Simulation summary

[transition-state theory on RPBE//r²SCAN+rVV10] clean Si(001)-(2×1) terraces separated by rebonded SB steps, reaction SiH4(g) → SiH3* + H* (dissociative adsorption) at two neighbouring rebonded atoms at a step's foot (bare Si and bare Si), 4.73 nm² cell (remark: r2SCAN+rVV10 missed its lab check on barriers; the steps were kept buckled, though a level form with spins is lower in some methods): lg(r/s⁻¹) per free surface site, gas → TS, 1 Torr, 400 °C = 1.6, lg(r/s⁻¹) per free surface site, gas → TS, 1 Torr, 600 °C = 2.0, lg(r/s⁻¹) per free surface site, gas → TS, 1 Torr, 800 °C = 2.3, lg(r/s⁻¹) per free surface site, gas → TS, 1 Torr, 1000 °C = 2.5
[transition-state theory on RPBE//r²SCAN+rVV10] F/NH-terminated a-Si₃N₄ (4.3 F/nm², 4.3 NH/nm²), etch step (*N)2SiF2 + CF4(g) → (*N)SiF3 + *N(CF3) (CF4 breaking the Si-N back bond; once the site has reacted with 1 HF), at the Si that starts bonded to F at 1.58, F at 1.58, N at 1.72 and N at 1.74 Å, whose 1.72 Å bond breaks, 1.16 nm² cell (remark: r2SCAN+rVV10 missed its lab check on barriers; its edge-sharing tetrahedra may be unusually reactive; one patch of a glass that a learned potential made; one site of one small amorphous model; the surface is metastable, as it has a lower form): common logarithm of the rate in s⁻¹ per empty site for crossing the barrier from the gas at 1 Torr and 25 °C = -64.4, common logarithm of the rate in s⁻¹ per empty site for crossing the barrier from the gas at 1 Torr and 250 °C = -35.9, common logarithm of the rate in s⁻¹ per empty site for crossing the barrier from the gas at 1 Torr and 600 °C = -20.6
[transition-state theory on ωB97M-V//r²SCAN+rVV10 with a CCSD(T) cluster correction] α-cristobalite SiO₂(101) surface with a single-silanol density of 4.9 nm⁻², reaction O-SiMe2(NMe2)* + H → O-SiMe(NMe2)(CH2)* + H2 (hydrogen abstraction by a radical; following O-H* + SiMe2(NMe2)2 → O-SiMe2(NMe2)* + HNMe2; the grafted Si is bonded to one O of the surface), 1.63 nm² cell (remark: not checked against measurements): lg(r/s⁻¹) per free surface site, gas → TS, 1 Torr, 100 °C = -0.4, lg(r/s⁻¹) per free surface site, gas → TS, 1 Torr, 200 °C = 0.8, lg(r/s⁻¹) per free surface site, gas → TS, 1 Torr, 300 °C = 1.6, lg(r/s⁻¹) per free surface site, gas → TS, 1 Torr, 400 °C = 2.2
[transition-state theory on HSE06-D3(BJ)//r²SCAN+rVV10 with a ωB97M-V cluster correction] Si0.5Ge0.5(100)-(2×1), with one H on each dimer atom, etch step (*Si)Si(OH)3 + H2O(g) → *SiH + Si(OH)4(g) (H2O breaking the last Si-Si back bond; once the site has reacted with 2 H2O), at the Si that starts bonded to O at 1.63, O at 1.64, O at 1.65 and Si at 2.36 Å, whose 2.36 Å bond breaks, 1.22 nm² cell (remark: r2SCAN+rVV10 missed its lab check on barriers; one random arrangement of the alloy): common logarithm of the rate in s⁻¹ per empty site for crossing the barrier from the gas at 1 Torr and 25 °C = -17.1, common logarithm of the rate in s⁻¹ per empty site for crossing the barrier from the gas at 1 Torr and 250 °C = -9.2, common logarithm of the rate in s⁻¹ per empty site for crossing the barrier from the gas at 1 Torr and 600 °C = -4.8, log₁₀[k(25 °C)/s⁻¹] for reaction from the adsorbed complex = -13.1, log₁₀[k(250 °C)/s⁻¹] for reaction from the adsorbed complex = -2.6, log₁₀[k(600 °C)/s⁻¹] for reaction from the adsorbed complex = 3.0
[transition-state theory on RPBE//r²SCAN+rVV10] clean Si(001)-(2×1) with one top-layer C neighbour that is not bonded to the reaction site, at the nearest like site, reaction Si2H6(g) → Si2H5* + H* (dissociative adsorption) at the two atoms of one dimer (bare Si and bare Si), 2.36 nm² cell (remark: r2SCAN+rVV10 missed its lab check on barriers): lg(r/s⁻¹) per free surface site, gas → TS, 1 Torr, 400 °C = -0.2, lg(r/s⁻¹) per free surface site, gas → TS, 1 Torr, 600 °C = 0.3, lg(r/s⁻¹) per free surface site, gas → TS, 1 Torr, 800 °C = 0.6, lg(r/s⁻¹) per free surface site, gas → TS, 1 Torr, 1000 °C = 0.9
[transition-state theory on rev-vdW-DF2//r²SCAN+rVV10] fluorinated α-Al2O3(0001), with 10.2 F per nm², ligand transfer F* + SiHCl(CH3)2 → Cl* + SiHF(CH3)2, which hands Cl to a top Al atom (originally bonded to 2 O and 2 F), 1.37 nm² cell (remark: r2SCAN+rVV10 missed its lab check on barriers; the starting site has a lower form): log10 of the pseudo-first-order rate constant in s⁻¹ per free site, from the gas at 1 Torr and 150 °C = 1.6, log10 of the pseudo-first-order rate constant in s⁻¹ per free site, from the gas at 1 Torr and 250 °C = 1.4, log10 of the pseudo-first-order rate constant in s⁻¹ per free site, from the gas at 1 Torr and 350 °C = 1.3, log10 of the rate coefficient in s⁻¹ for crossing the activation barrier from the adsorbed state, 150 °C = 6.9, log10 of the rate coefficient in s⁻¹ for crossing the activation barrier from the adsorbed state, 250 °C = 7.9, log10 of the rate coefficient in s⁻¹ for crossing the activation barrier from the adsorbed state, 350 °C = 8.6
[transition-state theory on HSE06-D3(BJ)//r²SCAN+rVV10 with a CCSD(T) cluster correction] Ge(110) surface with all other surface sites capped by H, reaction SiH4(g) → SiH3* + H* (dissociative adsorption) at two bonded surface atoms (bare Ge and bare Ge), 1.36 nm² cell (remark: r2SCAN+rVV10 missed its lab check on barriers): lg(r/s⁻¹) per free surface site, gas → TS, 1 Torr, 300 °C = -2.6, lg(r/s⁻¹) per free surface site, gas → TS, 1 Torr, 400 °C = -1.8, lg(r/s⁻¹) per free surface site, gas → TS, 1 Torr, 500 °C = -1.2, lg(k/s⁻¹), adsorbed state → TS, at 300 °C = 3.9, lg(k/s⁻¹), adsorbed state → TS, at 400 °C = 5.0, lg(k/s⁻¹), adsorbed state → TS, at 500 °C = 5.9